{"formula": "Bi2TlSr3", "sg": "Immm, #71", "xc": "r2SCAN+rVV10", "electrons per atom (filled shells, Tl 6s)": 1.8, "band centre from the Fermi level (filled shells, Tl 6s) [eV]": -6.13, "electrons per atom (filled shells, Tl 6p)": 2.1, "band centre from the Fermi level (filled shells, Tl 6p) [eV]": -1.53, "electrons per atom (filled shells, Bi 6s)": 1.8, "band centre from the Fermi level (filled shells, Bi 6s) [eV]": -10.01}
{"formula": "ZrHo3K3S8", "sg": "R-3m, #166", "xc": "r2SCAN+rVV10", "electrons per atom (filled shells, K 3p)": 6.0, "band centre from the valence band top (filled shells, K 3p) [eV]": -12.81, "electrons per atom (filled shells, Ho 5d)": 1.8, "electrons per atom (filled shells, Zr 4d)": 2.5, "electrons per atom (filled shells, S 3p)": 4.9, "band centre from the valence band top (filled shells, S 3p) [eV]": -1.66}
{"formula": "Pt5Ni6Ge", "sg": "Immm, #71", "xc": "r2SCAN", "field gradient Vzz (Ge) [×10²¹ V/m²]": 5.25, "field gradient's asymmetry (Ge)": 0.00, "quadrupole coupling size (Ge) [MHz]": 24.9, "highest NQR line (Ge) [MHz]": 4.14}
{"formula": "Ni7Y3P4", "sg": "C2/m, #12", "xc": "r2SCAN", "elastic constant (C46) [GPa]": -10.9}
{"formula": "Rh3CoTi4", "sg": "P4/mmm, #123", "xc": "r2SCAN", "wavelength (dip in reflectance) [nm]": 550, "reflectance (dip in reflectance) [%]": 45}
{"formula": "AmFrBr6", "sg": "R-3m, #166", "xc": "r2SCAN+rVV10", "mean Bader charge (Fr) [e]": 0.87, "mean Bader charge (Am) [e]": 1.90, "mean Bader charge (Br) [e]": -0.46}
{"formula": "AlZnZrSc", "sg": "P4mm, #99", "xc": "r2SCAN", "absorption of a small sphere in water (400 to 700 nm) [μm²/μm³]": 13, "absorption of a small sphere in water (700 to 1350 nm) [μm²/μm³]": 3.7}
{"formula": "Al4Cu2La", "sg": "Pnma, #62", "xc": "r2SCAN", "mean Bader basin volume (La) [Å³]": 23.2, "mean Bader basin volume (Cu) [Å³]": 24.4, "mean Bader basin volume (Al) [Å³]": 13.1}
{"formula": "InLa3Ge2", "sg": "Immm, #71", "xc": "r2SCAN", "mean Bader charge (La) [e]": 1.34, "mean Bader charge (In) [e]": -0.66, "mean Bader charge (Ge) [e]": -1.68}
{"formula": "K2Li2PuSe4", "sg": "C2/m", "xc": "r2SCAN+rVV10", "formation energy [eV/atom]": -1.54}
{"formula": "Ga2Cu6Pt", "sg": "C2/c, #15", "xc": "r2SCAN", "field gradient Vzz (Ga) [×10²¹ V/m²]": -4.05, "field gradient's asymmetry (Ga)": 0.16, "quadrupole coupling size (Ga) [MHz]": 16.8, "highest NQR line (Ga) [MHz]": 8.42}
{"formula": "Ca3Ag2Zn", "sg": "Cmmm", "xc": "r2SCAN", "reflectance (450 nm) [%]": 48, "reflectance (550 nm) [%]": 51, "reflectance (633 nm) [%]": 57, "reflectance (650 nm) [%]": 59}
{"formula": "Cu3Au4Zn", "sg": "I4/mmm", "xc": "r2SCAN", "elastic constant (C11) [GPa]": 196, "elastic constant (C12) [GPa]": 116, "elastic constant (C13) [GPa]": 148, "elastic constant (C33) [GPa]": 155, "elastic constant (C44) [GPa]": 63.5, "elastic constant (C66) [GPa]": 14.5}
{"formula": "TiMn3O8", "sg": "P6_3mc, #186", "xc": "r2SCAN+U shifted to the HSE06 gap", "refractive index at 589 nm (across c)": 2.67, "refractive index at 589 nm (along c)": 2.53}
{"formula": "Sm2OS2", "sg": "P2_1/c, #14", "xc": "r2SCAN", "distance to the next valence band [eV]": 0.15}
{"formula": "AlMo4Ti", "sg": "C2/m, #12", "xc": "r2SCAN", "interband ε2 (0.5 eV)": 74, "interband ε2 (0.75 eV)": 51, "interband ε2 (1 eV)": 38, "interband ε2 (1.25 eV)": 32, "interband ε2 (1.5 eV)": 31, "interband ε2 (2 eV)": 30}
{"formula": "SrPdAgSn2", "sg": "I-4m2", "xc": "r2SCAN", "permittivity at 633 nm (ε1)": -3.6, "permittivity at 633 nm (ε2)": 7.9}
{"formula": "C18H28CoN6O12", "sg": "P-1, #2", "xc": "r2SCAN+rVV10", "electrons per atom (filled shells, C 2p)": 2.4, "band centre from the valence band top (filled shells, C 2p) [eV]": -6.46, "electrons per atom (filled shells, O 2p)": 4.7, "band centre from the valence band top (filled shells, O 2p) [eV]": -4.82}
{"formula": "AlBa5", "sg": "C2/m, #12", "xc": "r2SCAN", "elastic constant (C44) [GPa]": 8.3, "elastic constant (C55) [GPa]": 4.6, "elastic constant (C66) [GPa]": 8.3, "elastic constant (C15) [GPa]": 0.3, "elastic constant (C25) [GPa]": -1.9, "elastic constant (C35) [GPa]": 1.0}
{"formula": "ordered TiPtCuIn0.5Al0.5", "sg": "P-4m2, #115", "xc": "r2SCAN", "formation energy [eV/atom]": -0.66}
{"formula": "La4CNCl2", "sg": "P2/m, #10", "xc": "r2SCAN", "formation energy [eV/atom]": -1.57}
{"formula": "Mn2Ag2GeS6", "sg": "C2/m, #12", "xc": "r2SCAN", "formation energy [eV/atom]": -0.53}
{"formula": "C10H16", "sg": "P-421c", "xc": "r2SCAN+SOC", "valence spin splitting [meV]": 0.00, "conduction spin splitting [meV]": 0.00}
{"formula": "ordered Cs0.6Na0.4Br", "sg": "Immm, #71", "xc": "r2SCAN+rVV10 shifted to the HSE06 gap", "refractive index at long wavelengths": 1.69, "electronic permittivity": 2.87, "refractive index at 589 nm": 1.72, "birefringence at long wavelengths": 0.001, "birefringence at 589 nm": 0.001, "Abbe number": 37}
{"formula": "Cu2MgLaGe2", "sg": "P-3m1, #164", "xc": "r2SCAN", "plasma frequency [eV]": 4.44, "rms Fermi velocity [×10⁵ m/s]": 6.19, "resistivity times mean free path [×10⁻¹⁶ Ω m²]": 16.6, "lowest plasma frequency [eV]": 4.32, "highest plasma frequency [eV]": 4.67, "resistivity times mean free path along best axis [×10⁻¹⁶ Ω m²]": 15.2}
{"formula": "La7AsCl12", "sg": "R-3", "xc": "r2SCAN+rVV10", "nearest neighbours (La–As) [Å]": 2.84, "nearest neighbours (La–Cl) [Å]": 2.87}
{"formula": "InTi4Zr", "sg": "Cmmm, #65", "xc": "r2SCAN", "reflectance (450 nm) [%]": 57, "reflectance (550 nm) [%]": 57, "reflectance (633 nm) [%]": 59, "reflectance (650 nm) [%]": 59}
{"formula": "Ni6OF11", "sg": "P1, #1", "xc": "r2SCAN+U", "elastic constant (C24) [GPa]": -18.3, "elastic constant (C25) [GPa]": 0.9, "elastic constant (C26) [GPa]": -1.0, "elastic constant (C34) [GPa]": -18.5, "elastic constant (C35) [GPa]": -0.2, "elastic constant (C36) [GPa]": 1.6}
{"formula": "UKRb2O4", "sg": "C2/m, #12", "xc": "r2SCAN+U", "field gradient Vzz (Rb) [×10²¹ V/m²]": -7.28, "field gradient's asymmetry (Rb)": 0.24, "quadrupole coupling size (Rb) [MHz]": 23.5, "highest NQR line (Rb) [MHz]": 11.9, "field gradient Vzz (K) [×10²¹ V/m²]": -5.30, "field gradient's asymmetry (K)": 0.48}
{"formula": "Ca5Sb3F", "sg": "I4/mcm, #140", "xc": "r2SCAN+SOC", "valence spin splitting [meV]": 0.00, "valence spin splitting coefficient α [eV Å]": 0.00, "conduction spin splitting [meV]": 0.00, "conduction spin splitting coefficient α [eV Å]": 0.00}
{"formula": "Rb2PdN2O4Cl2", "sg": "Cmce, #64", "xc": "r2SCAN shifted to the HSE06 gap", "onset of direct absorption at 1 per μm [eV]": 3.29, "calculated onset above band gap [eV]": 0.08, "onset of direct absorption at 10 per μm [eV]": 3.33, "direct absorption at 589 nm [per μm]": 0.00, "efficiency of an ideal solar cell 0.5 μm thick by direct absorption [%]": 2.2}
{"formula": "PtNiZrSc", "sg": "F-43m, #216", "xc": "r2SCAN", "absorption of a small sphere in water (400 to 700 nm) [μm²/μm³]": 21, "absorption of a small sphere in water (700 to 1350 nm) [μm²/μm³]": 7.6}